Calculated properties

With r2SCAN + Boltzmann transport, we obtain for FeB-type HfSi (remark: this method missed its lab check) a phonon-limited electrical resistivity along a at 295 K of 18.3 uOhm cm, a ρph along the b axis at 295 K of 16.9 uOhm cm, a ρc(295 K), phonon-limited of 18.3 uOhm cm and a direction-averaged phonon-limited resistivity at 295 K of 17.8 uOhm cm.

Calculations on a single Mo adatom on W(110) with 0.25 ML Ni substituted into the top layer with RPBE (remark: not checked against measurements; the added element's arrangement is assumed) yield a hopping diffusion barrier E_hop along the lowest-barrier direction of 1.083 eV and an exchange diffusion barrier with a surface atom of 1.328 eV.

Calculations on the reaction O-H* + Si2Cl6 → O-Si(SiCl3)Cl2* + HCl (first ligand exchange; SiCl3 = trichlorosilyl) on hydroxylated m-HfO₂(001), OH_br density = 7.6 nm⁻² (br = bridging) (1.06 nm² cell) with RPBE//r2SCAN+rVV10 (remark: r2SCAN+rVV10 missed its lab check on barriers; a higher saddle may lie on the way; a lower path may exist) yield an activation barrier from the adsorbed state of 1.11 eV, an energy of the transition state above the separated reactants of 1.36 eV, a reverse barrier height with respect to an intermediate of 0.98 eV and an overall energy barrier including desorption (largest rise from any state to a later one) of 1.90 eV.

Calculations on a nickel-on-silicon substitution in ordered Ge₀.₂₅Si₀.₇₅ [P-4m2] (an ordered alloy, on the 1c site with 4 Si neighbours at a mean 2.36 Å) with r2SCAN with HSE06 band edges (remark: unreliable, as a larger cell changes the relaxation energy greatly; this method missed its lab check on levels) yield a mean phonon energy of the q → q + 1 hole-capture transition with q = -1 of 31 meV.

With r2SCAN+rVV10, we obtain for CoCp2 adsorbed on bare C54-TiSi2(001) (coverage 0.64 per nm², intact) (remark: not checked against measurements; partly dissociated, with a bond stretched by over 18%; the thin slab distorts; the surface is metastable, as it has a lower form) an adsorption energy, defined as E(adsorbate/surface) − E(surface) − E(free adsorbate) of -2.81 eV.

With transition-state theory on r2SCAN+rVV10 (no better than guessing on published processes), we obtain for the initial uptake of HfCl4 after the inhibitor pyridine (100 Pa; a layer with a one-molecule gap in each cell wherever it stays) on clean TiN(100) versus amorphous SiO₂ with a surface OH density of 4.1 per nm² (precursor at 10 Pa) (remark: this method missed its lab check on sticking probabilities; first steps on ideal surfaces, not a film's selectivity; one patch of a glass that a learned potential made; the limits are for a further step that takes 1 s or no time; the slab has a lower form; this approach missed its lab check on selectivity; uptake on TiN(100) may be too high) a lower limit of log10 of the uptake rate on TiN(100) over that on SiO₂ at 150 °C of -6.6, a lower limit of log10 of the uptake rate on TiN(100) over that on SiO₂ at 250 °C of -8.6, a lower limit of log10 of the uptake rate on TiN(100) over that on SiO₂ at 350 °C of -9.9, an upper end of the estimated range of log10 of the TiN(100)-to-SiO₂ uptake rate ratio at 150 °C of -3.0, an upper end of the estimated range of log10 of the TiN(100)-to-SiO₂ uptake rate ratio at 250 °C of -3.4 and an upper end of the estimated range of log10 of the TiN(100)-to-SiO₂ uptake rate ratio at 350 °C of -3.6.

With DFT-r2SCAN, we obtain for a Ga atom (bonded to 5 O at 1.85 to 2.05 Å) in amorphous InGaZnO4 (defect-free, quenched sample 7) (remark: such values missed their lab check; a learned potential made the glass) a ⁷¹Ga quadrupole coupling constant (C_Q) of 16.3 MHz and an electric-field-gradient (EFG) asymmetry η of 0.86.

With transition-state theory on optB88-vdW//r2SCAN+rVV10, we obtain for Mo(CO)6 adsorbed on a full inhibitor layer of butanal (bound by butanal → C4H8O*; 0.9 per nm²) on non-crystalline Si₃N₄ with 4.3 surface NH₂ and 4.3 surface NH per square nanometer (1.16 nm² cell) (remark: not checked against measurements; one patch of a glass that a learned potential made; the slab has a lower form; with estimated vibrations) an Arrhenius Ea for molecular desorption at 250 °C of 0.64 eV, a log10 of the molecular desorption rate constant in s⁻¹ at 150 °C of 8.8, a log10 of the molecular desorption rate constant in s⁻¹ at 250 °C of 10.3 and a log10 of the molecular desorption rate constant in s⁻¹ at 350 °C of 11.2.

With LAK on r2SCAN geometries, we obtain for an H atom (nearest O at 0.989 and 2.92 Å; its O has Ga at 1.90 Å (which has 5 O), Ga at 1.96 Å (4 O)) at an O vacancy holding two H (charge +1; as one H on metal and a hydroxyl; the missing O was bonded to 3 Ga; nearest metals Ga at 1.8 Å, Ga at 1.9 Å, Ga at 2.3 Å, Zn at 2.8 Å and Ga at 3.0 Å) in amorphous ternary oxide containing gallium and zinc in a mole ratio of 5 to 1 (remark: a learned potential made the glass; this form is never the stable one in HSE06) a Ns↑ − Ns↓ in the atom's PAW sphere of -0.004 electrons.

Calculations on InMe3 adsorbed on Si0.5Ge0.5(100)-(2×1), with one Cl on each dimer atom (coverage 0.82 per nm², intact) with rev-vdW-DF2//r2SCAN+rVV10 (remark: not checked against measurements; partly dissociated, with a bond stretched by over 18%; one random arrangement of the alloy; at best metastable, as a reacted form is lower in r2SCAN+rVV10; a bond of the surface opens) yield an adsorption energy, defined as E(adsorbate/surface) − E(surface) − E(free adsorbate) of -0.49 eV.

Calculations on substitutional Si at a site 4.0 Å below the Rh(110) surface with rev-vdW-DF2 (remark: this method missed its lab check on pure metals) yield a ΔE_sub (Si from Si(s), Rh to Rh(s)) of -1.36 eV and an E_segr from a like site at 5.2 Å depth to this site (negative if exothermic) of -0.04 eV.

With PBEsol on r2SCAN geometries, we obtain for an extra Ir atom in amorphous TiN (relaxed from the largest voids, mean over sites) (remark: not checked against measurements; a learned potential made the glass) an incorporation energy with respect to bulk Ir of 0.81 eV.

With scalar-relativistic CCSD(T), we obtain for the Al–Co pair (neutral atoms, isolated) (lowest electronic state found, relative to the separate atoms) (remark: not checked against measurements) an interatomic potential energy U(r) at r = 1 Å of 53.72 eV, an interatomic potential energy U(r) at r = 1.2 Å of 20.39 eV, an interatomic potential energy U(r) at r = 1.3 Å of 13.06 eV, an interatomic potential energy U(r) at r = 1.4 Å of 8.376 eV, an interatomic potential energy U(r) at r = 1.5 Å of 5.055 eV and an interatomic potential energy U(r) at r = 1.6 Å of 2.409 eV.

With LC-ωPBE-D3(BJ)/SMD//B3LYP-D4, we obtain for the reaction HCl + Zn(OH)(OIn(OH)₂(H₂O))(H₂O)₂ → InCl(OH)₂(H₂O) + Zn(OH)₂(H₂O)₂ in water (undissociated molecules at 1 mol/L in pure water, no explicit solvent) (remark: checked against only a few measurements) a Gibbs free energy of reaction at 25 °C of -26.0 kJ mol⁻¹.

With rev-vdW-DF2, we obtain for an adlayer of atomic P on Si-terminated IrSi(011) (axes b < a < c) (1.57 nm² cell) a work function at a coverage of 0.6 per nm² of 4.96 eV, an adsorbate Bader charge, averaged over the adlayer, at 0.6 adsorbates/nm² of -0.55 e, a work function at a coverage of 5.1 per nm² of 5.11 eV, an adsorbate Bader charge, averaged over the adlayer, at 5.1 adsorbates/nm² of -0.15 e, a work function at a coverage of 7.6 per nm² of 5.09 eV and an adsorbate Bader charge, averaged over the adlayer, at 7.6 adsorbates/nm² of -0.12 e.

With r2SCAN+rVV10, we obtain for atomic H adsorbed on α-cristobalite SiO2(101) with 4.9 Si-CH3 per nm² (coverage 0.61 per nm², reacted: CH4 (with CH3 from the surface, unbound)) (remark: not checked against measurements; other products may be lower) a reactive adsorption energy E_ads vs. gas-phase adsorbate (more negative = stronger binding) of -0.70 eV.

With r2SCAN-D4//ωB97X-D3(BJ), we obtain for Se⁻ production from gas-phase SeCl by electron attachment with Cl atom loss (remark: not checked against measurements) a 0 K thermochemical threshold energy of 0.79 eV.

With LAK on r2SCAN geometries, we obtain for an O atom (neighbours Zn at 2.01 Å (which has 4 O), Zn at 2.04 Å (4 O), In at 2.12 Å (5 O), In at 2.26 Å (6 O); H at 2.17 Å; 2.17 Å from the defect) at interstitial H (charge 0; as H on metal; nearest metals Zn at 1.8 Å, In at 2.3 Å, In at 2.8 Å, Zn at 3.0 Å and Ga at 3.1 Å) in amorphous In-Ga-Zn-O (In:Ga:Zn = 3:1:2) (remark: a learned potential made the glass; the structure isn't a minimum in HSE06; this form is never the stable one in HSE06) an A_iso(¹⁷O) of -66.0 MHz, an oxygen-17 principal hyperfine parameter A of smallest magnitude of -36.0 MHz, a principal ¹⁷O HFCC (middle in magnitude) of -37.0 MHz and a principal ¹⁷O HFCC (largest in magnitude) of -123 MHz.

With HSE06 on r2SCAN+rVV10 geometries, we obtain for Ti-doped tetragonal ZrO₂ (P42/nmc) with 6.25% of the cation sites substituted (clamped to the polar phase's (111) plane at +3% biaxial strain, in its own lowest orientation, one quasi-random Zr30Ti2O64 cell) (remark: the same calculation in r2SCAN+rVV10 missed its lab check; the polar phase is strongly distorted; the tetragonal cell is distorted, and is tetragonal only on average) a relative energy with respect to the ferroelectric Pca2_1 film of -4.8 meV per formula unit.

Calculations on CCO* → C2* + O* on Mo(110) precovered with 10.7 O/nm² (1.12 nm² cell) with rev-vdW-DF2 (remark: the layer has a lower arrangement that the search missed; the barrier may be too high, as the path starts above the reactants' lowest state; the layer rearranges into a higher form than its reference, and a lower one may exist) yield a dTS(C-O), breaking bond of 1.60 Å, a TS imaginary mode frequency with a frozen slab (absolute value) of 470 cm⁻¹, a total net Bader charge of the adsorbed species in the TS geometry of -1.70 e and a change in forward activation energy on including zero-point energy of -0.07 eV.

With DFT-HSE06, we obtain for interstitial Si in 4H-SiC [P63mc] (in its lowest form at each charge) (remark: not checked against measurements) a (2+/0) charge transition level above the VBM of 2.33 eV, a shift per unit pressure of the (+2/0) defect level measured from the valence band edge, ET − EV of 11 meV/GPa and a pressure coefficient of the depth of the (+2/0) charge transition level below the conduction band edge of -9 meV/GPa.

With ωB97M-V//PBE0-D3(BJ), we obtain for the gas-phase reaction Sb(NMe2)3 + H2O → Sb(NMe2)2(OH) + HNMe2 (remark: not checked against measurements; the barrier from the reactants' complex may be much higher) a HTS − ΣH(separated reactants) at 298 K, one step of 21.9 kJ mol⁻¹, a ΔG‡ (298 K, 1 bar), one step, relative to separated reactants of 68 kJ mol⁻¹, a ΔG‡ (500 K, 1 bar), one step, relative to separated reactants of 99 kJ mol⁻¹ and a ΔG‡ (700 K, 1 bar), one step, relative to separated reactants of 129 kJ mol⁻¹.

With DFT-r2SCAN, we obtain for Pca2₁ ZrO₂ with 3.12% Zn on cation sites, compensated by vacancies on 1.56% of O sites ((001) film at 0% biaxial strain, one quasi-random Zr31ZnO63 cell) (remark: not checked against measurements) a lattice constant a of 5.280 Å, a lattice parameter b of 5.070 Å and a c of 5.109 Å.

Calculations on Re_Mo point defect in suspended monolayer 2H-MoTe₂ with DFT-HSE06 (remark: such sites, shapes and spins missed their lab check) yield a μ_spin, net, at charge +1 of 0.0 μB, a minimum Re–Te distance for defect charge +1 of 2.68 Å, a Bader charge of the Re atom in charge state +1 of 0.12 e, a μ_spin, net, at charge 0 of 1 μB, a minimum Re–Te distance for defect charge 0 of 2.64 Å and a Bader charge of the Re atom in charge state 0 of 0.16 e.